1. aqueous-phase Si–O bond scission in the SiO$_2$ cluster model Si(OSiH$_3$)$_2$(OH)-OSiH$_3$ by HF in the presence of acetic acid, 3 further explicit waters, etchant at 1 mol/L, its parts already together, associative path: ωB97M-V/SMD//B3LYP-D4 (remark: this method missed its lab check; the change with temperature is unreliable) Gibbs energy barrier at 80 °C (largest rise from the reactants or any minimum reached first) 62.6 kJ/mol, log10 of the Eyring rate per bond in s⁻¹ (80 °C, 1 mol/L of preassociated etchant) 3.6
2. a-Al$_2$O$_3$ (7.2 OH/nm²), bis(cyclopentadienyl)dihydridomolybdenum adsorbed, 1.11 nm² cell: HSE06-D3(BJ)//r2SCAN+rVV10 (remark: not checked against measurements; one patch of a glass that a learned potential made; the slab has a lower form) molecular adsorption energy (negative if bound) -1.23 eV